Computed values

1. amorphous-phase InGaZnO4, O atom (neighbours Ga at 1.89 Å (which has 4 O), In at 2.12 Å (6 O), Zn at 2.17 Å (4 O), In at 2.19 Å (5 O); 2.78 Å from the defect) at an O vacancy (charge 0; the missing O was bonded to 1 In, 1 Ga and 2 Zn; nearest metals In at 1.7 Å, Zn at 1.9 Å, Zn at 2.1 Å, Ga at 2.6 Å and In at 3.3 Å): LAK on r2SCAN geometries (remark: such values missed their lab check; a learned potential made the glass) quadrupole coupling C_Q of ¹⁷O -2.76 MHz, field-gradient asymmetry η 0.26